DFT results

At the PBEsol level, AlYLaMg (F-43m) shows a density of states within about 0.4 eV of the Fermi energy of 0.704 states/eV per atom.